Formula	Functional	Remark	Binding energy Eb of the lowest singlet exciton (G₀W₀ bands) [eV]
wurtz-stannite GaCd2AgS4	the Wannier-Mott model (on r2SCAN's masses and permittivity)	by the Wannier-Mott model	0.053